Computed values

harmonic transition-state theory on optB88-vdW//rev-vdW-DF2 predicts that the reaction TaBr5* + AlCl3* → AlBrCl3* + TaBr4* on the Al-terminated Al3Ta(110) surface (remark: the same calculation in rev-vdW-DF2 missed its lab check on barriers; close to its periodic image, so may depend on the cell's size; further bonds break past the saddle) has a log10 of the forward rate constant in s⁻¹ (200 °C, per site at unit coverages) of 6.5, a log10 of the forward rate constant in s⁻¹ (300 °C, per site at unit coverages) of 7.5, a log10 of the forward rate constant in s⁻¹ (400 °C, per site at unit coverages) of 8.1 and a log10 of the backward rate constant in s⁻¹ (300 °C, per site at unit coverages) of -0.1. r2SCAN+rVV10 predicts that single Sb atom on free-standing ML 1T-HfSe2 with a top-bottom Se vacancy pair at the shortest possible separation (adatom at its binding site) (remark: this method missed its lab check) has a distance from the sheet's mid-plane of 1.82 Å.